DFT results

CeThN3H in P3m1 / hybrid DFT (HSE06) / calculated least direct gap 2.42 eV / calculated band gap with spin-orbit coupling 2.18 eV / calculated least direct gap with spin-orbit coupling 2.31 eV
cubic zirconium pyrophosphate in Pa-3 / DFT (r2SCAN) / distance to the next valence band 0.00 eV